First-principles data

Fr9SbP2 (Immm) by HISS → calculated bandgap energy 0.61 eV
SrPtPb (P213) by BEEF-vdW → density of states N(E) averaged over approximately EF ± 0.4 eV 0.595 states/eV per atom
C4H6N2S2Sn (Pmmn), at 1 gigapascals by r2SCAN+D3(BJ) (remark: doubtful) → directional harmonic mean hole mass ⟨1/mh*⟩⁻¹ 3.884 m0
Mg2CuAlTe4 (I-42m) by DD-r2SCANH → calculated bandgap energy 2.74 eV
Sc2InGa2N5 (R3m) by DFT (LDA) → calculated bandgap energy 0.66 eV
Mg3Zn4Si2 (P-62m) by PET-OMAD-S (machine-learned potential) → GH 24.95 GPa, Young's modulus E in the Hill approximation 67.08 GPa, elastic tensor component C11 104.7 GPa, elastic tensor component C12 55.93 GPa, elastic tensor component C13 52.35 GPa, elastic tensor component C33 114.7 GPa
IrPt4Ag3 (P3m1) by DFT-r2SCAN (remark: doubtful: it includes the strain energy of another functional's geometry) → ΔEf 0.11 eV atom⁻¹
Pb5MgSe6 (C2/m) by GFN1-xTB (tight binding) → bulk modulus K 84 GPa
NbAg4 (I4/m) by PET-OMat-S (machine-learned potential) → ΔEf 0.28 eV atom⁻¹
CsNaTlPO4 (I-4) by DFT-PBEsol (remark: doubtful) → directional harmonic mean hole mass ⟨1/mh*⟩⁻¹ 4.308 m0
Al6SbAs5 (R3) by HLE17 → electron effective mass m* 0.16 m0
Ti3WCu2 (P4/mmm) by BLYP → ΔEf -0.09 eV atom⁻¹
Pt4Au3Sn (I4/mmm) by MACE-MPA-0 (machine-learned potential) → elastic tensor component C44 47.56 GPa, isotropic Poisson ratio (VRH) 0.402, polycrystalline longitudinal sound velocity 3.481 km/s, polycrystalline transverse sound velocity 1.410 km/s, elastic Debye temperature θD 184.7 K
WMoS3Se, 2D sheet, in-plane uniaxial ε = -1%, ⊥ shortest lattice translation by DFT-HSE06 → cell parameter a 3.193 Å, b-axis lattice constant 5.461 Å, ⟨dNN⟩ 2.404 Å, thickness between the outermost atoms 3.264 Å, shortest W–neighbor distance in the first coordination shell 2.382 Å, longest center-to-vertex distance in the W coordination polyhedron 2.508 Å
Co7Ni (I4/mmm) by DFT-r2SCAN → atomic volume 10.9 Å³ per atom
1T-HfS2 (P-3m1) by rev-vdW-DF2 → elastic tensor component C33 40.48 GPa, elastic tensor component C44 11.44 GPa, isotropic Poisson ratio (VRH) 0.213
Y5InN6 (P2/m) by HSEsol → calculated bandgap energy 1.58 eV
Zr2BC (Cmcm) by MS1 → ΔEf -0.82 eV atom⁻¹
ScPd6Te (P4/mmm) by DFT-HSE06 → atomic volume 16.1 Å³ per atom
Mg4RuCu3 (P4/mmm) by SevenNet-0 (machine-learned potential) → GH 25.59 GPa, Young's modulus E in the Hill approximation 70.01 GPa, elastic tensor component C11 135.6 GPa, elastic tensor component C12 45.64 GPa, elastic tensor component C13 80.44 GPa, elastic tensor component C33 111.7 GPa
NbZrPt2S8 (C2/m) by HSE12 → calculated bandgap energy 0.00 eV
Sr2Ca2Sb2Se (I4/mmm), at 1 GPa by PBEsol0 → calculated bandgap energy 1.87 eV
YMnFeGe2 (I-4m2), +1.5% biaxial strain in the (001) plane, other dimensions held by DFT (LDA) → density of states N(E) averaged over approximately EF ± 0.2 eV 0.509 states/eV per atom, near-EF spin polarization -15.99 %, maximum local spin moment 2.159 μ_B, magnetocrystalline anisotropy per atom (positive favours an easy axis over an easy plane) 0.091 meV per atom, MAE per unit volume (positive for easy-axis anisotropy) 0.924 MJ/m³, M_orb for the most magnetic atomic species 0.029 μ_B
BaSrMgGa2Bi4 (Cm) by HSEsol → calculated bandgap energy 0.00 eV